DFT results

compound & space group & case & method & remark & result \\
\hline
cubic RuTi & Pm-3m, no. 221 & Sn in solid solution, chemical potentials bounded by the elemental phases or spontaneous vacancy formation, competing compounds not considered & RPBE on r2SCAN geometries & the same calculation in r2SCAN missed its lab check; this route is in doubt & equilibrium activation energy for diffusion by the Ru vacancy mechanism, relative to its most stable site (Ru-rich limit) 8.79 eV; equilibrium E$_{a}$ for Ti-vacancy-assisted diffusion from the ground-state site, Ru-rich 4.29 eV; equilibrium E$_{a}$ for Ru-vacancy-assisted diffusion from the ground-state site, Ti-rich 4.79 eV; equilibrium activation energy for diffusion by the Ti vacancy mechanism, relative to its most stable site (Ti-rich limit) 6.22 eV \\
RuAl & Pm-3m & dissolved La, rich limits set by the pure elements or spontaneous vacancies, ignoring other compounds & PBEsol on r2SCAN geometries & the same calculation in r2SCAN missed its lab check; this route is in doubt & equilibrium activation energy for diffusion by the Ru vacancy mechanism, relative to its most stable site (Ru-rich limit) 5.26 eV; equilibrium E$_{a}$ for Al-vacancy-assisted diffusion from the ground-state site, Ru-rich 5.38 eV; equilibrium E$_{a}$ for Ru-vacancy-assisted diffusion from the ground-state site, Al-rich 2.49 eV; equilibrium activation energy for diffusion by the Al vacancy mechanism, relative to its most stable site (Al-rich limit) 7.62 eV \\